Calculated properties

compound; case; functional; remark; result
acetic acid adsorbed on β-Si3N4(0001) with 6.0 Cl and 6.0 NH per nm²; non-dissociative adsorption, θ = 0.67 nm⁻²; rev-vdW-DF2//r2SCAN+rVV10; not checked against measurements; adsorption energy E_ads (negative = exothermic) -0.26 eV
CHF3/θ-TaN(0001), bare Ta termination; non-dissociative adsorption, θ = 1.12 nm⁻²; rev-vdW-DF2; "the same calculation in r2SCAN+rVV10 missed its lab check; the surface is metastable, as it has a lower form"; adsorption energy E_ads (negative = exothermic) -0.15 eV
CF4 adsorption on OH- and H-covered Ge(100)-2×1, one OH and one H per dimer, all OH on the same side of the row; non-dissociative adsorption, θ = 0.78 nm⁻²; RPBE-D3//r2SCAN+rVV10; not checked against measurements; adsorption energy E_ads (negative = exothermic) -0.13 eV
CoH(PF3)4 adsorbed on Si-terminated CoSi2(111) precovered with 8.1 H per nm²; slab area 1.49 × 10⁻¹⁴ cm² per cell; optB88-vdW//rev-vdW-DF2; "the same calculation in rev-vdW-DF2 missed its lab check on clean surfaces; the layer has a lower arrangement that the search missed"; "E_ads (negative if bound) -1.03 eV; E_ads − E_ads(clean surface), positive if weaker -0.29 eV"
atomic N adsorbed on chlorinated α-Al2O3(0001), with 5.1 terminal Cl and 5.1 bridging OH per nm²; adsorbate loading of 0.73 per nm²; r2SCAN+rVV10; "not checked against measurements; at best metastable, as a reacted form is lower in r2SCAN+rVV10"; "adsorption energy E_ads (negative = exothermic) -0.08 eV; binding energy relative to ½ N2 (negative = more stable than ½ N2) 4.72 eV"
CO adsorbed on Co/Si-terminated CoSi(100) precovered with 3.4 CO per nm²; 1.17 nm² cell; rev-vdW-DF2; this method missed its lab check on clean surfaces; "E_ads (negative if bound) -2.10 eV; E_ads − E_ads(clean surface), positive if weaker -0.02 eV"
AlH3 on Al-terminated NiAl(100); -; RPBE//rev-vdW-DF2; the same calculation in rev-vdW-DF2 missed its lab check; "E_ads (negative if bound) -2.38 eV; formation energy with respect to solid Al and gas-phase H2 -1.09 eV"
Si3H8 adsorbed on Ni-terminated δ-Ni2Si(100) (axes b < a < c) precovered with 2.9 CH2CHCH2 per nm²; 1.05 nm² cell; r2SCAN+rVV10//rev-vdW-DF2; "the same calculation in rev-vdW-DF2 missed its lab check on clean surfaces; the layer rearranges into a higher form than its reference, and a lower one may exist; an adsorbate has partly split; it may split as it lands"; "E_ads (negative if bound) -2.57 eV; E_ads − E_ads(clean surface), positive if weaker 1.37 eV"
RuCp2 adsorbed on InP(100)-(2×2), ending in P dimers with one H each; non-dissociative adsorption, θ = 0.72 nm⁻²; HSE06-D3//r2SCAN+rVV10; not checked against measurements; adsorption energy E_ads (negative = exothermic) -0.84 eV
Ta(NtBu)(NEt2)3 adsorbed on bare wurtzite ZnO(10-10); non-dissociative adsorption, θ = 0.54 nm⁻²; HSE06-D3//r2SCAN+rVV10; not checked against measurements; adsorption energy E_ads (negative = exothermic) -3.17 eV
BH3 adsorbed on Ir(111) precovered with hexafluoroacetylacetonate at 1.9 per nm²; 1.61 nm² cell, hfac: hexafluoroacetylacetonate; r2SCAN+rVV10//rev-vdW-DF2; the same calculation in rev-vdW-DF2 missed its lab check on clean surfaces; E_ads (negative if bound) -3.14 eV
adsorbed Ni(CH2CHCH2)2 on NiSi(111) (mixed Ni/Si termination, I precoverage 5.2 nm⁻²); slab area 1.16 × 10⁻¹⁴ cm² per cell; optB88-vdW//rev-vdW-DF2; "the same calculation in rev-vdW-DF2 missed its lab check on clean surfaces; the layer rearranges into a higher form than its reference, and a lower one may exist"; "E_ads (negative if bound) -0.85 eV; E_ads − E_ads(clean surface), positive if weaker 2.40 eV"